ordered NaAlTe1.5S0.5 (#1); r2SCAN+rVV10; D_calc 3.69 g/cm³; energy relative to competing phases 27 meV per atom; cohesive energy 3.47 eV atom⁻¹